crystal & space group & system & functional & remark & ²⁷Al isotropic hyperfine coupling constant [MHz] & axial part b of the aluminum-27 hyperfine interaction (A∥ = A$_{iso}$ + 2b) [MHz] \\
\hline
α-Al2O3 & R-3c & Cl on O's site next to Zr on Al's site, charge +1, spin 1/2, about C1 symmetry, nucleus: Al with 5 O at 1.77 to 2.03 Å and 1 Cl at 2.13 Å, 4.09 Å from the atom with the most spin & PBEsol on HSE06 geometries & the isotropic part lacks core polarization & 50.2 & 2.27 \\
wurtzite AlN & P63mc & B on Al's site next to Ca on Al's site, charge +1, spin 1, about C1 symmetry, nucleus: Al with 4 N at 1.86 to 1.91 Å, 4.52 Å from the atom with the most spin & r²SCAN on HSE06 geometries & the isotropic part lacks core polarization & -13.3 & 0.35 \\
C & Fd-3m & Al on C's site next to N on C's site, charge +1, spin 1/2, about Cs symmetry, nucleus: Al with 1 N at 1.76 Å and 3 C at 1.76 to 1.80 Å, part of the defect, 1.79 Å from the atom with the most spin & PBEsol on HSE06 geometries & probably depends on the cell's size; the isotropic part lacks core polarization & -10.9 & 16.1 \\